DFT results

PBEsol predicts that Ga5BAs6 (P3m1) has a ρ of 5.211 g/cm3, a nearest-neighbor distance averaged over all atoms of 2.361 Å, a lattice parameter a of 3.925 Å, a c of 19.32 Å and a mean bond length between the B site and its 4 nearest neighbours of 2.277 Å.

PBE+D3(BJ) predicts that wurtzite zinc monoxide (P63mc) has a ρ of 5.599 g/cm3, a nearest-neighbor distance averaged over all atoms of 1.985 Å, a lattice parameter a of 3.256 Å, a c of 5.257 Å and a minimum nearest-neighbour distance for Zn of 1.985 Å. As measured, ZnO (P63mc) has a density of 5.68 g/cm³ (zincite, from specific gravity) and a = 3.24, c = 5.2 Å (wurtzite).